SrSc2Te4 [#63] by r2SCAN+rVV10 => principal component of the electric field gradient at the strontium site 4.52 ×10²¹ V/m², EFG asymmetry parameter η at the Sr site 0.34, magnitude of CQ(Sr) 33.4 MHz, highest nuclear quadrupole resonance frequency of strontium 5.51 MHz, principal component of the electric field gradient at the scandium site -2.19 ×10²¹ V/m², EFG asymmetry parameter η at the Sc site 0.21
MgCoMnF6 [#163] by r2SCAN+U => principal component of the electric field gradient at the fluorine site -6.25 ×10²¹ V/m², EFG asymmetry parameter η at the F site 0.75
LaCu2GeN [Cmcm] by r²SCAN => principal component of the electric field gradient at the lanthanum site 17.7 ×10²¹ V/m², EFG asymmetry parameter η at the La site 0.65, magnitude of CQ(La) 87.9 MHz, highest nuclear quadrupole resonance frequency of lanthanum 18.0 MHz, principal component of the electric field gradient at the copper site -4.34 ×10²¹ V/m², EFG asymmetry parameter η at the Cu site 0.32
PdPtCuAl [#47] by r²SCAN => principal component of the electric field gradient at the palladium site -8.41 ×10²¹ V/m², EFG asymmetry parameter η at the Pd site 0.57, magnitude of CQ(Pd) 134 MHz, highest nuclear quadrupole resonance frequency of palladium 38.1 MHz, principal component of the electric field gradient at the copper site -3.11 ×10²¹ V/m², EFG asymmetry parameter η at the Cu site 0.24
Ag3CrF7 [#65] by r2SCAN+U => principal component of the electric field gradient at the chromium site 4.68 ×10²¹ V/m², EFG asymmetry parameter η at the Cr site 0.04, magnitude of CQ(Cr) 17.0 MHz, highest nuclear quadrupole resonance frequency of chromium 8.49 MHz
Ti2CrAu [#123] by r²SCAN => principal component of the electric field gradient at the titanium site 1.01 ×10²¹ V/m², EFG asymmetry parameter η at the Ti site 0.00, magnitude of CQ(Ti) 6.03 MHz, highest nuclear quadrupole resonance frequency of titanium 1.29 MHz, principal component of the electric field gradient at the chromium site 4.38 ×10²¹ V/m², EFG asymmetry parameter η at the Cr site 0.00
CaAl2S4 [#66] by r²SCAN => principal component of the electric field gradient at the calcium site 1.31 ×10²¹ V/m², EFG asymmetry parameter η at the Ca site 0.64, magnitude of CQ(Ca) 1.29 MHz, highest nuclear quadrupole resonance frequency of calcium 0.265 MHz, principal component of the electric field gradient at the aluminum site -1.39 ×10²¹ V/m², EFG asymmetry parameter η at the Al site 0.33
BaLaCuO2(BO3) [#100] by r²SCAN => principal component of the electric field gradient at the boron site 2.71 ×10²¹ V/m², EFG asymmetry parameter η at the B site 0.03, magnitude of CQ(B) 2.66 MHz, highest nuclear quadrupole resonance frequency of boron 1.33 MHz